monoclinic hafnium oxide [P21/c, no. 14], F–Si complex (F_O–Si_Hf), in its lowest form at each charge by DD-r2SCAN (remark: not checked against measurements) → Ω_rel for q = +1 with EF at the valence-band maximum -3.0 Å3, relaxation volume (charge state +1, electron reservoir at the CBM) -1.8 Å3, ∂E^f/∂ε_biax, (001) plane, tensile ε > 0, q = +1, EF = VBM 203 meV/%, strain sensitivity of the charged-state formation energy at the VBM, q = +1, uniaxial tensile stress along [100], signed per unit tensile strain 68 meV/%